DFT results

1. Ga3Al2PSb4 in R3m: DFT-PBEsol DOS near EF (about ±0.2 eV) 0.040 states/eV per atom
2. Ti2CuAl in Amm2: PET-OMAD-S (machine-learned potential) compression modulus 116 GPa
3. CsRbGeBr4 in I4mm, +2% biaxial strain in the (110) plane, other dimensions held: DFT-HSE06 calculated electronic band gap 1.80 eV
4. LaScP2 in P4/mmm: DFT (LDA) DOS near EF (about ±0.2 eV) 0.151 states/eV per atom, average vF 4.028 10⁵ m/s
5. InGa4As5 in R3m: DFT-r2SCAN (remark: without LO-TO splitting) highest-frequency Γ mode without LO–TO splitting 275 1/cm
6. TaNbCN in P-6m2: TPSS volume per atom 11.2 Å³ per atom
7. TaIrCoNi in I-4m2: MACE-MPA-0 (machine-learned potential) compression modulus 246 GPa
8. Mg3Zn2O5 in R-3m, ε_biax = -1.6% in the (0001) plane: DFT-r2SCAN volume per atom 9.2 Å³ per atom